Calculated properties

RPBE predicts that $\mathrm{Mg_{Si}}$ in cobalt monosilicide (space group P2$_1$3) (remark: not checked against measurements) has a formation energy relative to the most stable Mg site in the extreme Co-rich limit, where a native defect has zero formation energy of 0.00 eV, a formation energy relative to the most stable Mg site in the extreme Si-rich limit, where a native defect has zero formation energy of 0.53 eV and an E$_f$ − E$_f$,min for Mg sites at mid-range chemical potentials of 0.00 eV.

PBEsol predicts that Mg on Si's site in MoSi2 (space group I4/mmm) (remark: not checked against measurements) has a formation energy relative to the most stable Mg site in the extreme Mo-rich limit, where a native defect has zero formation energy of 0.00 eV, a formation energy relative to the most stable Mg site in the extreme Si-rich limit, where a native defect has zero formation energy of 2.91 eV and an E$_f$ − E$_f$,min for Mg sites at mid-range chemical potentials of 0.00 eV.

RPBE gives $\mathrm{Mg_{Ru}}$ in ruthenium aluminide (space group Pm-3m) (remark: not checked against measurements) a formation energy relative to the most stable Mg site in the extreme Ru-rich limit, where a native defect has zero formation energy of 0.95 eV, a formation energy relative to the most stable Mg site in the extreme Al-rich limit, where a native defect has zero formation energy of 0.00 eV and an E$_f$ − E$_f$,min for Mg sites at mid-range chemical potentials of 0.00 eV.

r²SCAN predicts that $\mathrm{Mg_{Al}}$ in niobium trialuminide (space group I4/mmm) (Al site, Wyckoff position 4d, Al3Ti-type (D0_22)) (remark: not checked against measurements) has a formation energy relative to the most stable Mg site in the extreme Al-rich limit, where a native defect has zero formation energy of 1.41 eV, a formation energy relative to the most stable Mg site in the extreme Nb-rich limit, where a native defect has zero formation energy of 0.18 eV and an E$_f$ − E$_f$,min for Mg sites at mid-range chemical potentials of 0.18 eV.